Calculated properties

r2SCAN predicts that a film, in (11-20) orientation, of Ga<sub>2</sub>Au<sub>2</sub>ScY (about 9 Å thick, with mercury in place of the outermost gold) has a work function φ of 4.54 eV.
LDA gives the (100) surface of Sc2SnO2 in I4/mmm (3.6 Å film) a work function φ of 4.84 eV.